With r2SCAN meta-GGA, we obtain for tetragonal LaMn$_2$Si$_2$ (I4/mmm) a shear modulus of 68 GPa and a tensile modulus of 161 GPa.
Calculations on the (2 1 1) facet of tetragonal perovskite barium titanate with r2SCAN meta-GGA yield a surface energy γ of 1.02 J/m2.
Calculations on rhombohedral CaHf(BO$_3$)$_2$ (R-3) with Boltzmann equation in r²SCAN yield a coherence fraction κ$_C$/(κ$_P$ + κ$_C$) at 300 K from r2SCAN BTE calculations of 3.53 %, a κ$_L$ anisotropy (max/min) at 300 K from the r²SCAN phonon BTE of 1.65, a smallest principal value of the lattice thermal conductivity tensor at 300 K from the Boltzmann transport equation with r²SCAN of 4.70 W/(m·K), a mean phonon Γ/ω at 300 K (r2SCAN BTE) of 1.60 %, a directionally averaged lattice thermal conductivity κ$_L$ at 300 K from the r2SCAN phonon BTE of 6.75 W/(m·K) and an average lattice thermal conductivity at 300 K for a grain size of 20 nm (r2SCAN) of 2.78 W/(m·K).
Calculations on CF-type monocalcium aluminate with r2SCAN meta-GGA yield a first-step mass uptake from ice of 8.5 %.
With r²SCAN+rVV10, we obtain for the (1 3 0) facet of orthorhombic ScPt$_2$Si (Cmcm) a surface energy γ of 1.87 J/m2.
With r²SCAN with independent particles and HSE06's gap, at 589 nm, we obtain for tetragonal calcium titanate perovskite (gap: HSE06, wavelength: 589, thickness: 500) a n at 589 nm (for ħω < direct E$_g$) of 2.32 and an optical birefringence at λ = 589 nm (provided ħω is below the direct bandgap) of 0.002.
Calculations on monoclinic Cs$_2$Tb$_6$N$_2$Te$_7$ (C2/m) with HSE06 hybrid DFT (remark: 4f levels left out) yield a computed smallest direct gap of 1.50 eV.
With DD-r²SCANH with spin-orbit coupling, we obtain for Cu2ZnSiTeS3 (Cm) a computed bandgap of 2.01 eV.
With G0W0 with the Wannier-Mott model (from r²SCAN), we obtain for monoclinic SrMo$_5$O$_8$ (P2$_1$/c) (remark: with the binding by the Wannier-Mott model) a computed G0W0+BSE optical gap of 0.56 eV and a lowest direct exciton energy (G0W0+BSE) of 0.56 eV.
Calculations on the (2 1 1) facet of tetragonal Sr$_2$GaSbO$_6$ (I4/m) with r2SCAN meta-GGA (remark: may be polar) yield a surface energy γ of 1.43 J/m2.
With Meep, on r²SCAN with the gap of HSE06, we obtain for rhombohedral Ho$_6$IrO$_{12}$ (R-3) a WGP extinction ratio at 193 nm of 14.1 dB and a pass-axis transmittance of the wire grid at 193 nm of 40 %.
Calculations on rhombohedral PbBi$_6$O$_{12}$ (R-3) with r2SCAN meta-GGA (remark: the magnetic order is undecided) yield a largest site-resolved magnetic moment of 0.15 μ_B, a volume magnetization μ$_{0M}$ of 0.08 T, an unsigned degree of spin polarisation at E$_F$ of 66 % and an energy of the lowest non-ferromagnetic order relative to the ferromagnetic state of 2 meV per magnetic atom.
With r²SCAN+rVV10, we obtain for orthorhombic Mg$_2$HgTe$_3$ (Imm2) (temperature: 300) a lattice contribution to the thermal conductivity at 300 K, maximized over direction (Boltzmann equation, r2SCAN functional) of 2.01 W/(m·K), a r2SCAN-BTE orientationally averaged lattice thermal conductivity at 300 K in the isotopically pure limit of 1.69 W/(m·K), a r2SCAN BTE 4ph share of heat-carrying phonon scattering at T = 300 K of 31.0 %, a κ-weighted median phonon MFP (r2SCAN, BTE, 300 K) of 74.2 nm, a lattice contribution to the thermal conductivity along a at 300 K (Boltzmann transport, r2SCAN functional) of 1.43 W/(m·K) and a lattice thermal cond. κ$_{latt}$ ∥ b (T = 300 K, r2SCAN, Boltzmann eq.) of 2.01 W/(m·K).
Calculations on orthorhombic HfMoN$_2$ (Pnma) with r2SCAN meta-GGA yield a total magnetic moment per atom of 0.00 Bohr magnetons per atom.
Calculations on cubic zinc telluride with a calculation of effective masses (r²SCAN on HSE06's structure, without spin-orbit coupling) yield an absolute CBM offset between spin channels of 0.00 eV, an interband spacing to the next-higher band at the electron band edge of 3.11 eV, a smallest separation ΔE$_{min}$ to the next band for near-edge hole states of 0.00 eV, a lowest hole effective mass in any crystal direction of 0.51 m_e, a hole effective mass in the heaviest direction of 0.51 m_e and an absolute VBM offset between spin channels of 0.00 eV. Experiment gives ZnTe (F-43m) a hole mass of 0.6 m_e (zinc blende, single value).
With AMSET without the carriers' screening of phonons (r²SCAN's bands fitted to HSE06's, with spin-orbit coupling), we obtain for Mg2HgZnSe4 (I-42m) a μ$_p$ at 600 K from AMSET of 6 cm²/(V s), a p-type PF_max (AMSET, 600 K) of 7.4 μW/(cm K²), an AMSET thermopower at 600 K for 10¹⁹ cm⁻³ hole doping of 443 μV/K, a dimensionless figure of merit at 600 K, optimized over hole concentration, for an assumed phonon thermal conductivity of 0.33, a μ$_h$ (AMSET, 600 K, second-best axis) of 7 cm²/(V s) and an intrinsic hole–polar-phonon scattering rate at 600 K of 265.4 per ps.
With HSE06 hybrid DFT, we obtain for trigonal PbSn$_3$O$_8$ (P3$_2$21) an E$_{form}$ of -1.11 eV per atom.
With r2SCAN meta-GGA, we obtain for tetragonal PbLa$_2$S$_4$ (I-42d) a total magnetic moment per atom of 0.00 Bohr magnetons per atom.
With r2SCAN meta-GGA, we obtain for PdGeF6 (R-3) an E$_{form}$ of -2.20 eV per atom.
Calculations on triclinic Gd$_5$Te$_7$ (P-1) with HSE06 hybrid DFT yield a computed bandgap of 0.00 eV.
With r2SCAN meta-GGA, we obtain for the (110) surface of Mo6Fe11C5 (C2/m) a surface energy γ of 2.74 J/m2.
Calculations on rhombohedral LaTiN$_2$ (R-3m) with r2SCAN meta-GGA yield a bulk elastic modulus of 190 GPa.
Calculations on Ga4Sb3P (I-42m) with r²SCAN+rVV10 yield a bulk elastic modulus of 63 GPa.
Calculations on Mg2Pd4AlSn (R-3m) with Meep, on r²SCAN yield a WGP extinction ratio at 248 nm of 22.7 dB and a pass-axis transmittance of the wire grid at 248 nm of 44 %.
With r²SCAN+rVV10, we obtain for the (11-20) facet of CuPt-ordered GaAlAs$_2$ (R3m) a surface energy γ of 0.92 J/m2.
Calculations on the (10-1) surface of Cs2(O2)Br (C2/m) with r²SCAN+rVV10 yield a surface energy γ of 0.19 J/m2.
With r2SCAN meta-GGA, we obtain for hexagonal LaPt$_5$ (P6/mmm) a shear modulus of 77 GPa and a tensile modulus of 205 GPa.
With Boltzmann equation in the hybrid HSE06, we obtain for monoclinic Pr$_2$CuFeO$_6$ (P2$_1$/c) (remark: without scattering by spins) a maximum-to-minimum directional phonon thermal conductivity ratio at 300 K from HSE06 of 1.33, a smallest principal value of the lattice thermal conductivity tensor at 300 K (HSE06) of 4.62 W/(m·K) and an average lattice thermal conductivity at 300 K from the Boltzmann transport equation (HSE06) of 5.60 W/(m·K).
Calculations on rhombohedral lithium hexafluorophosphate (LiPF$_6$) (R-3) with r²SCAN+rVV10 yield a mass density of 3.09 g/cm3, a ΔE vs. competing phases of -80 meV per atom and a cohesive energy (E$_{coh}$) of 4.31 eV per atom. Measurements on it find a density of 2.84 g/cm³.
With r2SCAN meta-GGA, we obtain for tetragonal Ag$_2$CdSiS$_4$ (I-4) (temperature: 300) a lattice contribution to the thermal conductivity at 300 K, maximized over direction (Boltzmann equation, r2SCAN functional) of 0.54 W/(m·K), a r2SCAN-BTE orientationally averaged lattice thermal conductivity at 300 K in the isotopically pure limit of 0.51 W/(m·K), a r2SCAN BTE 4ph share of heat-carrying phonon scattering at T = 300 K of 36.4 %, a κ-weighted median phonon MFP (r2SCAN, BTE, 300 K) of 5.8 nm, a lattice contribution to the thermal conductivity along a at 300 K (Boltzmann transport, r2SCAN functional) of 0.54 W/(m·K) and a lattice thermal cond. κ$_{latt}$ ∥ b (T = 300 K, r2SCAN, Boltzmann eq.) of 0.54 W/(m·K).
Calculations on tetragonal Ba$_3$PtO$_4$ (I4/mmm) with r2SCAN meta-GGA yield a total magnetic moment per atom of 0.00 Bohr magnetons per atom.
Calculations on LiHfON (I41md) with DD-RSH-CAM with spin-orbit coupling yield a computed bandgap of 4.48 eV.